Simulation summary

* ScZrSi (space group P31m), Ge substitutional on Si (next to 6 Sc and 3 Zr), site fraction 1/18: r2SCAN cell parameter a 7.362 Å, cell length c 3.769 Å, mean dopant–neighbour distance over the 9 closest atoms 2.796 Å, relative change in volume per atom 0.099 %
* Fe14AlSi (space group P4/mmm): BEEF-vdW N(E) within ~0.4 eV of E_F 0.848 states/eV per atom, spin polarization around the Fermi energy -23.29 %, maximum local spin moment 2.486 μ_B
* Mo2Co2Ni3Si8 (space group R3m), As substitutional on Si (site 6 of 8), site fraction 1/24: r2SCAN+SOC (remark: doubtful: it includes the strain energy of another functional's geometry) ΔE_sub 0.35 eV
* YbAl2Ge2 (space group P-3m1), (0001) face, 6.7 Å slab: HSE12s+SOC (remark: doubtful: it includes the strain energy of another functional's geometry) surface energy 0.84 J/m^2
* Y6SiAs2Se3 (space group C2/m), neutral Se vacancy (site 2 of 2), 36-atom supercell: mTASK N(E) within ~0.4 eV of E_F 0.263 states/eV per atom
* bismuth telluride (space group Pnma), atomically thin sheet, 2-layer stack: LDA hole effective mass m_h* harmonically averaged over directions 0.612 m0
* Ta2PtPd4 (space group C2/m), (100) surface, 13.3 Å film: LDA vacuum work function 4.54 eV
* Zr3Pt2AuAl3 (space group P31m): LDA N(E) within ~0.4 eV of E_F 0.547 states/eV per atom
* Mg3Zn3SeO5 (space group R32): PBEsol+D3 (remark: doubtful: the cell and its end members may not have kept one structure) E_mix (ref. MgZnO2 and MgZnSe2, both P-6m2) 158.0 meV per atom
* SrSnS2 (space group P2_1/m): MACE-MPA-0 (machine-learned potential) E_form -1.28 eV per atom
* NiInSn (space group F-43m): LDA (remark: doubtful: it includes the strain energy of another functional's geometry) E_mix (ref. NiSn2 and NiIn2, both Fm-3m) -33.03 meV per atom
* Nb3In (space group P4/mmm), neutral Nb-on-In antisite, 32-atom cell: r2SCAN N(E) within ~0.4 eV of E_F 0.700 states/eV per atom
* Y3Tl (space group R-3m), Hg substitutional on Tl, doped at 1 in 9, biaxially strained by +0.75% in the (111) plane: LDA N(E) within ~0.4 eV of E_F 1.229 states/eV per atom
* KRbSn2S3 (space group R-3m): MACE-MPA-0 (machine-learned potential) bulk modulus B_0 18 GPa
* In3AlAs4 (space group Amm2), neutral As vacancy (next to 2 Al and 2 In), 32-atom cell, from the pure elements: MACE-MPA-0 (machine-learned potential) E_f 2.56 eV
* BeAg2GeS4 (space group I-4), In substitutional on Ge, site fraction 1/4: rev-vdW-DF2 (remark: doubtful: it includes the strain energy of another functional's geometry) ΔE_sub 0.29 eV
* CuAgZnSiS2Te2 (space group C2): HSE06 atomic volume 23.8 Å^3/atom
* Li2Ba2BiSb (space group Imma): LAK (remark: doubtful) electron band mass 0.53 m0
* Zr4CoCu3 (space group Pmm2), neutral Zr-on-Co antisite, 32-atom cell: r2SCAN average nearest-neighbor outward relaxation at the defect site 0.192 Å, maximum displacement of a host atom from its unrelaxed position 0.294 Å
* Ta2Pd9Zn (space group P4/mmm), neutral Ta vacancy, 24-atom host supercell, chemical potentials taken from the elemental phases: r2SCAN E_f 2.81 eV
* Ba2NiCu (space group R3m), (11-20) surface, 8.6 Å film: r2SCAN+rVV10 calculated E_g 0.00 eV
* Hf3RhCo2Al3, (10-10) film, about 12 Å thick (on the ordered crystal's own axes), with Ti for the outermost Hf: OFR2 N(E) within ~0.2 eV of E_F 0.771 states/eV per atom
* Pd7SnP2Te2 (space group I4/mmm), Cl substitutional on Te, site fraction 1/4: PBEsol ΔE_sub 0.30 eV
* ordered InTe0.25Se0.375S0.375 (space group Cm), atomically thin sheet, 2-layer stack: rVV10 (remark: doubtful) E_vac − E_VBM 5.39 eV
* YO (space group R-3m), (10-10) surface, 10.3 Å film: LDA calculated E_g 0.00 eV
* In2Se, (001) film, about 9 Å thick, with Li for the outermost In: HSE12s N(E) within ~0.2 eV of E_F 0.095 states/eV per atom
* Ga6Al2NP7 (space group Pm), neutral Ga vacancy (site 6 of 6), 32-atom host supercell, chemical potentials taken from the elemental phases: rMS-RPBEl (remark: doubtful: it includes the strain energy of another functional's geometry) E_f 4.51 eV
* alpha-calcium fluoride, (311) face, 11.5 Å slab: r2SCAN E_vac − E_VBM 7.62 eV [measured: CaF2 (Fm-3m): ionisation energy 11.96 eV (printed as work function, Fermi energy plus half the gap)]
* Mg2Pd3Sn2 (space group R3m), (11-20) face, 6.7 Å slab: HSE06 vacuum work function 4.28 eV
* Sr3CoRuO6 (space group R-3c), Ta substituting for Ru, 1 in 4: HSEsol calculated largest spacing between adjacent energy levels near the Fermi level 0.636 eV, calculated HOMO-LUMO energy gap ΔE_HL 0.359 eV, total spin moment m_s of the cell 17 μ_B, maximum local spin moment 2.703 μ_B
* LaRu2Ge2 (space group I4/mmm): r2SCAN N(E) within ~0.2 eV of E_F 0.409 states/eV per atom
* Cd10SSe5Te4 (space group P1), I substituting for Te (site 1 of 4), 1 in 8: r2SCAN calculated largest spacing between adjacent energy levels near the Fermi level 0.705 eV, calculated HOMO-LUMO energy gap ΔE_HL 0.000 eV